rhombohedral antimony sulfide (Sb2S3) (R-3m, #166); HSE06; electron density-of-states effective mass (HSE06) 0.34 m_0; n-type Fermi surface complexity factor N_v*K* from HSE06 1.6; smallest principal electron effective mass (HSE06) 0.18 m_0; largest principal electron effective mass (HSE06) 1.75 m_0; minimum vertical separation between the two lowest conduction bands near the CBM (HSE06) 0.92 eV; assured HSE06 conduction-band complexity factor 1.6
monoclinic Bi2CaO4 (C2/c, #15); r2SCANh; ε(0) 15.5
rhombohedral Te4Y3 (0001) surface (R-3m, #166); r2SCAN+rVV10; surface energy 0.14 J m⁻²
orthorhombic S2Sc2Se (Immm, #71); r²SCAN; density 3.39 g/cm³; energy relative to competing phases 13 meV atom⁻¹; cohesive energy per atom 5.41 eV/atom
rhombohedral Li2O9Ta2Te (11-23) surface (R3c, #161); r²SCAN; surface energy 1.34 J m⁻²
orthorhombic SSc2Si (010) surface (Cmcm, #63); r²SCAN; surface energy 0.55 J m⁻²
tetragonal AsLa4S3 (I4/mmm, #139); r²SCAN; lowest plasma energy ħω_p over all polarisations 4.75 eV; intermediate principal plasma energy normalized to the largest 1; solar absorption efficiency of a flat surface 49 %; daylight transmittance at a film thickness of 200 nm 4 %; plasmonic quality factor −ε_1/ε_2 at 555 nm 0.00; R(555 nm) 15 %
hexagonal AsGa3P2 (P6_3mc, #186); r²SCAN; E_f -0.49 eV/atom
orthorhombic GaGe2Mn2N5 (C222, #21), temperature: 300; r²SCAN; 4ph scattering rate Γ_4ph normalised by the total rate for heat-carrying modes at room temperature (BTE with r2SCAN force constants) 5.4 %; phonon mean-free-path at a normalised accumulated thermal conductivity of 0.5 at room temperature (Peierls–Boltzmann equation, r²SCAN) 250.8 nm
tetragonal Al2NbO12Sr4Ta (P4/mmm, #123); Meep, on r2SCAN with the gap of HSE06; wire-grid polarisation extinction ratio for 193 nm light 38.1 dB; 193 nm transmittance as a wire-grid polarizer 26 %
cubic ScTc2 (Fd-3m, #227); linear response in r2SCAN; λ 1.19
CuAgP4 (P21/c); GGA-PBEsol; density 4.85 g/cm³; energy relative to competing phases 16 meV atom⁻¹
orthorhombic lithium gallium oxide (LiGaO2) (Pna2_1, #33); r2SCAN+U; magnetic moment 0.00 μ_B/atom
trigonal ordered Hg0.5Zn0.5Se (P3_221, #154); Boltzmann equation in r2SCAN+rVV10; wave-like tunneling fraction of the lattice thermal conductivity at room temperature from the Boltzmann transport equation with r2SCAN 9.80 %; max/min LTC anisotropy at room temperature (DFT-r2SCAN + BTE) 1.39; lowest principal lattice thermal conductivity at room temperature from the phonon Boltzmann equation with r2SCAN force constants 1.13 W/m-K; average phonon broadening relative to mode frequency at room temperature from the BTE with the r2SCAN functional 2.73 %; average lattice thermal conductivity at room temperature (r2SCAN+rVV10) 1.42 W/m-K
Ag2Cd2GaAlTe3Se3 (P1); r²SCAN; average volume per atom 29.0 Å³/atom
tetragonal Ag2HgZn2 (I4/mmm, #139); G0W0 from r2SCAN; hot-electron lifetime at 2 eV (G0W0) 17.3 fs; mean free path for inelastic scattering of 2 eV electrons at the G0W0 level 18.7 nm; mean free path for inelastic scattering of 5 eV electrons at the G0W0 level 4.6 nm; G0W0 hole lifetime at 2 eV 15.1 fs; inelastic scattering length of holes at 2 eV in the G0W0 approximation 18.2 nm
monoclinic Cu3O19Ta7 (C2, #5), temperature: 300; HSE06; largest principal value of the lattice thermal conductivity tensor at room temperature (HSE06, phonon BTE) 3.26 W/m-K; HSE06-BTE average κ_lat at room temperature with no isotope scattering 2.85 W/m-K; proportion of heat-carrying phonon scattering due to 4-phonon interactions at room temperature (Peierls-Boltzmann equation, HSE06 hybrid functional) 14.1 %; mean free path above which phonons carry half of the heat at room temperature (Boltzmann transport, HSE06) 5.9 nm; BTE-calculated a-axis lattice thermal conductivity κ_L at room temperature at the HSE06 level 2.86 W/m-K; κ_L along b at room temperature (BTE, HSE06) 2.66 W/m-K
orthorhombic O4Sc2Sn (Pnma, #62); r²SCAN; density 5.04 g/cm³; energy relative to competing phases 168 meV atom⁻¹; cohesive energy per atom 6.23 eV/atom
rhombohedral Cu6HfITaTe7 (R3m, #160); r2SCAN+rVV10; magnetic moment 0.00 μ_B/atom
orthorhombic BrCs2NO3 (Pnma, #62); r2SCAN+rVV10; E_f -1.38 eV/atom
monoclinic Dy6O12Re (P2_1/c, #14); r²SCAN; average volume per atom 13.3 Å³/atom
orthorhombic S4ZnZr6 (Cmcm, #63); r²SCAN; width of the photon-energy range with indefinite permittivity 0.00 eV; chroma C* 6; perceptual lightness L* 79; red–green coordinate a* -1; b* value 6; lowest plasma energy ħω_p over all polarisations 1.65 eV
cubic FeH6LiLu (F-43m, #216); r²SCAN; average volume per atom 7.6 Å³/atom
hexagonal Ag4AuSr (P-6m2, #187); GGA-PBEsol; bulk modulus B 85 GPa
Zn3Si2O7 (P21), temperature: 300; r²SCAN; lattice contribution to the thermal conductivity at room temperature, maximized over direction (Boltzmann equation, r2SCAN functional) 9.46 W/m-K; average LTC at room temperature excluding isotope scattering, from r2SCAN Boltzmann transport calculations 8.00 W/m-K; 4ph scattering rate Γ_4ph normalised by the total rate for heat-carrying modes at room temperature (BTE with r2SCAN force constants) 9.0 %; phonon mean-free-path at a normalised accumulated thermal conductivity of 0.5 at room temperature (Peierls–Boltzmann equation, r²SCAN) 115.7 nm; lattice thermal conductivity κ_a at room temperature from r2SCAN BTE calculations 8.51 W/m-K; r2SCAN lattice thermal conductivity κ_L in the b direction at room temperature from the phonon Boltzmann equation 9.46 W/m-K
CsGaOCl2 (Pbcm), temperature: 300; HSE06; BTE-predicted c-direction phonon thermal conductivity κ_ph at room temperature in HSE06 1.19 W/m-K
monoclinic Cu2O7Y4 (110) surface (C2/m, #12); r2SCAN+U; surface energy 0.74 J m⁻²
orthorhombic Si4Ti5 (Pnma, #62); r2SCAN, harmonic; upper limit of the r2SCAN phonon spectrum 497 1/cm; softest cell-doubling zone-boundary phonon in r2SCAN (imaginary frequencies given as negative) 57 1/cm; upper edge divided by lower edge of the lowest-frequency gap in the r2SCAN phonon spectrum (set to 1 without a gap) 1.03; volumetric heat capacity at 298 K in the harmonic approximation (r2SCAN) 2.34 MJ/(m³·K)
tetragonal BeFSbSr (P4/nmm, #129), temperature: 300; r²SCAN; c-axis lattice thermal conductivity at room temperature from the Boltzmann transport equation with r2SCAN 3.56 W/m-K
tetragonal ordered Ga0.5Al0.5Sb (P-4m2, #115), carriers: electrons; a model fitted to full electron-phonon transport (PBEsol, on bands fitted to HSE06's, with spin-orbit coupling) (remark: not converged); maximum power factor S²σ with electrons as carriers 90 μW/(cm K²)
rhombohedral BeFeO4Si (R3, #146); r2SCAN+U; fully quasiharmonic direction-averaged coefficient of linear thermal expansion at room temperature (r²SCAN+U) 2.3 ×10⁻⁶ K⁻¹; absolute ratio of negative- to positive-Grüneisen mode contributions to thermal expansion at room temperature, calculated with r²SCAN+U 28 %; relaxation strength for thermoelastic damping at room temperature from r²SCAN+U 0.87 parts per thousand
ZrCoBi (F-43m); r2SCAN's bands fitted to HSE06's (with spin-orbit coupling); HSE06+SOC band gap of the bands used 1.24 eV